C$_{10}$H$_{4}$Cl$_{5}$NO$_{2}$S [#2], uniaxially strained by -3% along [001], zero transverse strain by rev-vdW-DF2 => elastic strain energy 0.994 meV/atom, stress along the uniaxial loading direction (positive for tension) -0.716 GPa
RhSn2 [Cmce], -1% uniaxial strain along [100] by r2SCAN => elastic strain energy 0.943 meV/atom, stress along the uniaxial loading direction (positive for tension) -1.389 GPa
SrCoPdO6 [P-31m], +1% uniaxial strain along [0001] by PBEsol (remark: doubtful) => elastic strain energy 0.248 meV/atom
Mg$_{6}$SnO$_{8}$ [#225], +1.5% isotropic strain within the (001) plane by MACE-MPA-0 (machine-learned potential) => elastic strain energy 3.001 meV/atom, average of the two in-plane principal stresses (tension taken as positive) 2.861 GPa
ordered ScTe$_{0.5}$S$_{0.5}$ [#160], +2% biaxial (10$\bar{1}$0) strain at constant perpendicular cell length by PBEsol => elastic strain energy 10.42 meV/atom, average of the two in-plane principal stresses (tension taken as positive) 4.032 GPa
In$_{2}$Ge$_{2}$O$_{7}$ [#227], +0.75% isotropic strain within the (111) plane by r2SCAN => elastic strain energy 0.954 meV/atom, average of the two in-plane principal stresses (tension taken as positive) 2.242 GPa
NbP$_{2}$ [#12], +3% biaxial (001) strain at constant perpendicular cell length by PET-MAD-S 1.6+D3(BJ) (machine-learned potential) => elastic strain energy 25.70 meV/atom, average of the two in-plane principal stresses (tension taken as positive) 8.181 GPa
ZnS [#186], uniaxially strained by +2.4% along [11$\bar{2}$0], zero transverse strain by Stillinger-Weber (force field) => elastic strain energy 3.593 meV/atom, stress along the uniaxial loading direction (positive for tension) 2.457 GPa
huanzalaite (MgWO$_{4}$), -0.5% isotropic strain within the (001) plane by r2SCAN => elastic strain energy 0.601 meV/atom, average of the two in-plane principal stresses (tension taken as positive) -1.422 GPa
Pd$_{5}$PtSn$_{8}$ [#10], under +3.6% shear between [001] and [010] by SevenNet-l3i5 (machine-learned potential) => elastic strain energy 1.793 meV/atom, tangential stress 0.734 GPa
MgPbSnTe3 [P3m1], -3% uniaxial strain along [0001] by LDA => elastic strain energy 3.590 meV/atom, stress along the uniaxial loading direction (positive for tension) -1.233 GPa
Ba$_{4}$ZrTaRu$_{2}$O$_{12}$ [#166], +1% biaxial (0001) strain at constant perpendicular cell length by MACE-MPA-0 (machine-learned potential) => elastic strain energy 2.344 meV/atom, average of the two in-plane principal stresses (tension taken as positive) 2.475 GPa
hcp Al [#194], under +5.4% shear between [0001] and [11$\bar{2}$0] by LAK (remark: doubtful: the k-mesh, or the interpolation on it, may be too coarse) => elastic strain energy 4.984 meV/atom, tangential stress 1.070 GPa
ordered Ga$_{0.8}$Al$_{0.2}$Sb [#8], +0.75% uniaxial deformation along [0001] by PBEsol (remark: doubtful: it relaxed to a cell whose proportions differ from the given one's by over 8%) => elastic strain energy 0.429 meV/atom, stress along the uniaxial loading direction (positive for tension) 0.703 GPa
RuO$_{4}$ [#15], -2% isotropic strain within the (001) plane by PET-OMat-S+D3(BJ) (machine-learned potential) => elastic strain energy 1.285 meV/atom, average of the two in-plane principal stresses (tension taken as positive) -0.726 GPa
Si7C [Pm], +2% biaxial strain in the (100) plane by Tersoff (force field) => elastic strain energy 10.37 meV/atom, average of the two in-plane principal stresses (tension taken as positive) 4.758 GPa